Simulation summary

1. magnesium at a Σ = 17 (410)[001] symmetrical tilt boundary in an fcc copper bicrystal, 1 solute atom per 0.79 nm²: RPBE (remark: only its sign in r2SCAN was checked against measurements) change in Griffith work of interfacial separation per solute atom (Rice-Wang, negative if embrittling), solute kept at the site where cleavage finds it 0.33 eV
2. antimony substituting for silicon at the Σ3 (112)[1$\bar{1}$0] symmetric tilt grain boundary in fluorite CoSi$_2$, 1 solute atom per 1.04 nm²: RPBE (remark: not checked against measurements; the fracture surfaces are metastable) Rice-Wang change in cleavage work per impurity atom (negative when embrittling), impurity at its minimum-energy site on either cleaved surface -1.71 eV
3. H at the Al Σ3 (112)[1$\bar{1}$0] symmetric tilt GB (fcc), 1 solute atom per 0.78 nm²: r2SCAN meta-GGA (remark: only its sign was checked against measurements) Rice-Wang change in cleavage work per impurity atom (negative when embrittling), impurity at its minimum-energy site on either cleaved surface -0.48 eV, ΔW$_{sep}$ (solute at its lowest-energy fracture-surface site) -0.10 J m-2
4. Nb solute atom at the Σ9 (221) symmetric tilt grain boundary about the [1$\bar{1}$0] axis in body-centred cubic Mo, 1 solute atom per 0.89 nm²: DFT (PBEsol) (remark: only its sign in r2SCAN was checked against measurements) Rice-Wang change in cleavage work per impurity atom (negative when embrittling), impurity at its minimum-energy site on either cleaved surface 0.24 eV
5. B at the fcc Ir Σ5 (310)[001] symmetric tilt GB, 1 solute atom per 0.94 nm²: DFT (PBEsol) (remark: only its sign in r2SCAN was checked against measurements) change in Griffith work of interfacial separation per solute atom (Rice-Wang, negative if embrittling), solute kept at the site where cleavage finds it -0.12 eV
6. Ni substituting for Al at the Σ3 (111)[1-10] symmetric tilt grain boundary in CsCl-type RhAl, one solute atom per 0.61 nm²: RPBE (remark: not checked against measurements; the fracture surfaces are metastable) change in Griffith work of interfacial separation per solute atom (Rice-Wang, negative if embrittling), solute kept at the site where cleavage finds it 0.58 eV
7. H at the Σ7 (21-30)[0001] symmetric tilt grain boundary in hcp Ru, one solute atom per 0.61 nm²: r2SCAN meta-GGA (remark: only its sign was checked against measurements; the host has moments that may be an artifact) change in Griffith work of interfacial separation per solute atom (Rice-Wang, negative if embrittling), solute kept at the site where cleavage finds it -0.54 eV, change in work of separation per unit area (solute left in its as-cleaved position) -0.14 J m-2
8. Ta substituting for Ni at the Σ3 (112)[1$\bar{1}$0] symmetric tilt grain boundary in NiAl with the CsCl structure, 1 solute atom per 0.80 nm²: DFT (PBEsol) (remark: not checked against measurements) Rice-Wang change in cleavage work per impurity atom (negative when embrittling), impurity at its minimum-energy site on either cleaved surface -0.22 eV
9. O at the coincidence interface of Mo(110) with TiN(001), one solute atom per 0.84 nm², matched at 12:10 surface cells, rotated by 26.2°, TiN strained by -1.9% and -4.1%: DFT (PBEsol) (remark: the same calculation in r2SCAN missed its lab check; an idealized interface, with no sites tried inside the TiN; the fracture surfaces are metastable) solute-induced change in the work of separation per solute atom in the Rice-Wang model, solute on the TiN side after fracture (negative = embrittling) -0.09 eV
10. C interstitial at the coincidence-lattice interface between Al$_3$Sc(111) and Ti(0001), A = 0.87 nm² per solute, coincidence lattice of 1:4 surface meshes, azimuthal rotation 0°, Ti strained by -1.6% and -1.6%: RPBE (remark: the same calculation in r2SCAN missed its lab check; an idealized interface, with no sites tried inside the Ti; a lower, rearranged form isn't counted; the conductor would break within itself first) Rice-Wang strengthening energy per solute atom (positive = strengthening, negative = embrittling), solute remaining on the Ti surface -0.02 eV
11. S at the coincidence-lattice interface between Cu(111) and Si-terminated 3C-SiC(111), areal solute density 1/0.72 nm⁻², commensurate 13:9 surface cells, θ = 13.9°, ε(SiC) = -1.4%, -1.4%: RPBE (remark: the same calculation in r2SCAN missed its lab check; an idealized interface, with no sites tried inside the SiC; the conductor would break within itself first) Rice-Wang strengthening energy per solute atom (positive = strengthening, negative = embrittling), solute remaining on the Cu surface -0.73 eV
12. Si_Al at the (211) twin boundary in θ-CuAl$_2$, 1 solute atom per 0.74 nm²: DFT (PBEsol) (remark: not checked against measurements) Rice-Wang change in cleavage work per impurity atom (negative when embrittling), impurity at its minimum-energy site on either cleaved surface -0.01 eV